DFT results

Formula	Space group	Case	Method	Remark	Result
Ga2In2SSe3	R3m, #160	-	optB86b-vdW	doubtful: it includes the strain energy of another functional's geometry	formation energy -0.5 eV atom⁻¹
KRb2TeH	P4/mmm, #123	uniaxially strained by +3% along [100]	SG4	-	V/N 34 A^3/atom
Al2Cu2Pt3Ag	Fmmm, #69	-	hybrid DFT (HSE06)	-	computed band gap 0.0 eV
chalcopyrite CuBSe2	I-42d	-4.5% uniaxial strain along [001]	PET-OMAD-S+D3(BJ) (machine-learned potential)	-	strain-induced change in total energy 7.913 meV atom⁻¹; uniaxial stress (tension positive) -3.371 GPa
Rh5Mg	P-62m, #189	lattice fixed to that of MgCu5	HSEsol	-	computed band gap 0.0 eV
Zn3Cd2S2Se3	R3m, #160	(11-20) biaxial strain, ε = +2%	DFT (r2SCAN)	-	strain-induced change in total energy 6.480 meV atom⁻¹; average in-plane normal stress (+ tensile, − compressive) 2.166 GPa
Ga2Na5	R-3m, #166	-	SevenNet-0 (machine-learned potential)	-	formation energy 0.0 eV atom⁻¹
ScIn2YO6	P1, #1	lattice fixed to that of La2YScO6	DFT-PBEsol	-	ε(0) 30